compound & system & theory & remark & result \\
\hline
otherwise adsorbate-free InP(110) surface & reaction AsH3(g) + CH3* → AsH2* + CH4(g) (exchange with a surface group; the molecule's H atom bonds to the surface group's C atom, and the rest of the molecule stays on the surface) at a surface In atom, neighbouring P atom carrying H, lateral cell area 1.47 nm² & r²SCAN+rVV10 & - & transition-state interatomic distance of the H–C bond made in the reaction 1.50 Å; R(As-H) in the transition-state geometry, bond broken 1.78 Å; R(In-C) in the transition-state geometry, bond broken 2.35 Å; minimum possible magnitude of the imaginary frequency at the saddle point 1117 cm^-1 \\
α-Al$_2$O$_3$(0001) hydroxylated to 15.3 bridging OH/nm² & reaction O-H* + Al(iPr)3 → O-Al(iPr)2* + C3H8 (first ligand exchange), calculated in a cell of 1.37 square nanometers & r²SCAN+rVV10 & the saddle covers only part of the step & TS bond length of the new H-C bond 1.28 Å; TS bond length of the new Al-O bond 1.84 Å; saddle-point distance R(O···H) of the bond broken in the reaction 1.43 Å; saddle-point distance R(Al···C) of the bond broken in the reaction 2.23 Å; lower limit on ν$_i$ of the TS imaginary mode 784 cm^-1 \\
H/Si(100)-(2×1) with one H at each end of every dimer & reaction Si-H* + AlMeCl2 → Si-AlCl2* + CH4 (ligand exchange on a hydrogen-ended surface), calculated in a cell of 1.18 square nanometers & r²SCAN+rVV10 & - & TS bond length of the new H-C bond 1.55 Å; TS bond length of the new Al-Si bond 2.59 Å; saddle-point distance R(Si···H) of the bond broken in the reaction 1.90 Å; saddle-point distance R(Al···C) of the bond broken in the reaction 2.07 Å; lower limit on ν$_i$ of the TS imaginary mode 1201 cm^-1 \\
hydroxylated In$_2$O$_3$ (bixbyite) (111), 3.4 bridging OH/nm^2 & reaction O-ZnMe* + H2O → O-Zn(OH)* + CH4 (co-reactant's ligand exchange; following O-H* + ZnMe2 → O-ZnMe* + CH4; the grafted Zn is bonded to one O and one OH of the surface), cell cross-section 1.78 nm² parallel to the surface & r²SCAN+rVV10 & - & transition-state interatomic distance of the H–C bond made in the reaction 1.34 Å; transition-state interatomic distance of the Zn–O bond made in the reaction 2.44 Å; R(O-H) in the transition-state geometry, bond broken 1.35 Å; R(Zn-C) in the transition-state geometry, bond broken 2.08 Å; minimum possible magnitude of the imaginary frequency at the saddle point 1103 cm^-1 \\